DFT results

With r²SCAN+rVV10, we obtain for a coherent epitaxial Al film on Ta(110) (3-monolayer film) an electron work function of 4.22 eV, a shortest bond from the contact layer to a substrate Ta atom of 2.75 Å, a q_Bader per atom (first layer) of -0.03 e and a top-layer spin magnetic moment per atom (Hirshfeld, absolute value) of 0.00 μB. With rev-vdW-DF2, we obtain for CH adlayer on the Cu(111) surface (slab cell with a surface area of 0.9 nm²) a work function at an adsorbate density of 1.1 nm⁻² of 4.96 eV, an average net Bader charge on each adsorbate at 1.1 nm^-2 of -0.53 e, a work function at an adsorbate density of 4.4 nm⁻² of 4.76 eV and an average net Bader charge on each adsorbate at 4.4 nm^-2 of -0.53 e. With rev-vdW-DF2, we obtain for CO adlayer on Si-terminated MnP-type RhSi(011) (b < a < c) (slab cell with a surface area of 1.58 nm²) (remark: lies above a mixture of thinner and denser layers in rev-vdW-DF2) a work function at an adsorbate density of 7.6 nm⁻² of 5.09 eV and an average net Bader charge on each adsorbate at 7.6 nm^-2 of -0.26 e. With RPBE on rescaled r²SCAN geometries, we obtain for a substrate-free layer, 0.64 nm thick, parallel to the (0001) plane of ruthenium (Ru) [P63/mmc] (slab of 3 atomic layers, ordered N adlayer (7.9 atoms/nm²) on the top surface) (remark: this method missed its lab check on elements' work functions) a WF (avg. of top and bottom faces) of 5.27 eV.